Calculated properties

Task: estimate the r2SCAN+rVV10 result for non-crystalline Li₂O/Y₂O₃-doped SiO₂ (12.5 mol% Li₂O and 6.5 mol% Y₂O₃) (remark: a learned potential made the glass).
Answer: vibrational specific heat (harmonic, T = 500 K) 0.938 J/(g K) and vibrational specific heat (harmonic, T = 600 K) 0.993 J/(g K)

Q: What does r2SCAN+rVV10 give for non-crystalline Si₀.₉₄N₀.₀₆ (mass density 2.399 g cm⁻³) (remark: a learned potential made the glass)?
A: The vibrational specific heat (harmonic, T = 100 K) is 0.291 J/(g K), the vibrational specific heat (harmonic, T = 150 K) is 0.456 J/(g K), the vibrational specific heat (harmonic, T = 200 K) is 0.579 J/(g K), the vibrational specific heat (harmonic, T = 250 K) is 0.665 J/(g K), the vibrational specific heat (harmonic, T = 300 K) is 0.724 J/(g K) and the vibrational specific heat (harmonic, T = 400 K) is 0.796 J/(g K).

Task: estimate the r²SCAN result for a-W₀.₇Al₀.₃ (remark: a learned potential made the glass; some cells are partly ordered).
Answer: vibrational specific heat (harmonic, T = 500 K) 0.177 J/(g K) and vibrational specific heat (harmonic, T = 600 K) 0.179 J/(g K)

Q: What does r2SCAN+rVV10 give for amorphous Zn64Al31In5 oxide (remark: a learned potential made the glass)?
A: The vibrational specific heat (harmonic, T = 100 K) is 0.237 J/(g K), the vibrational specific heat (harmonic, T = 150 K) is 0.345 J/(g K), the vibrational specific heat (harmonic, T = 200 K) is 0.431 J/(g K), the vibrational specific heat (harmonic, T = 250 K) is 0.496 J/(g K), the vibrational specific heat (harmonic, T = 300 K) is 0.545 J/(g K) and the vibrational specific heat (harmonic, T = 400 K) is 0.608 J/(g K).

Q: What does r2SCAN+rVV10 give for amorphous Ta58Ga42 oxide (remark: a learned potential made the glass)?
A: The vibrational specific heat (harmonic, T = 100 K) is 0.147 J/(g K), the vibrational specific heat (harmonic, T = 150 K) is 0.215 J/(g K), the vibrational specific heat (harmonic, T = 200 K) is 0.268 J/(g K), the vibrational specific heat (harmonic, T = 250 K) is 0.308 J/(g K), the vibrational specific heat (harmonic, T = 300 K) is 0.338 J/(g K) and the vibrational specific heat (harmonic, T = 400 K) is 0.379 J/(g K).

Task: estimate the r²SCAN result for a-B₁₆Co₆₉Fe₁₅ (remark: a learned potential made the glass).
Answer: vibrational specific heat (harmonic, T = 100 K) 0.228 J/(g K), vibrational specific heat (harmonic, T = 150 K) 0.320 J/(g K), vibrational specific heat (harmonic, T = 200 K) 0.374 J/(g K), vibrational specific heat (harmonic, T = 250 K) 0.408 J/(g K), vibrational specific heat (harmonic, T = 300 K) 0.429 J/(g K) and vibrational specific heat (harmonic, T = 400 K) 0.454 J/(g K)

Task: estimate the r2SCAN+rVV10 result for non-crystalline La₀.₅₉Hf₀.₄₁OxNy (N/(N+O) = 0.28) (remark: a learned potential made the glass).
Answer: vibrational specific heat (harmonic, T = 500 K) 0.322 J/(g K) and vibrational specific heat (harmonic, T = 600 K) 0.330 J/(g K)

Q: What does r2SCAN+rVV10 give for non-crystalline Si₀.₅₃C₀.₄₇ (mass density 2.259 g cm⁻³) (remark: a learned potential made the glass)?
A: The vibrational specific heat (harmonic, T = 100 K) is 0.202 J/(g K), the vibrational specific heat (harmonic, T = 150 K) is 0.383 J/(g K), the vibrational specific heat (harmonic, T = 200 K) is 0.544 J/(g K), the vibrational specific heat (harmonic, T = 250 K) is 0.676 J/(g K), the vibrational specific heat (harmonic, T = 300 K) is 0.779 J/(g K) and the vibrational specific heat (harmonic, T = 400 K) is 0.922 J/(g K).